- gaseous HfCp2Br2⁻, doublet, anion of: dibromobis(cyclopentadienyl)hafnium: ωB97X-D3(BJ) Cp-Hf-Cp angle 134 degrees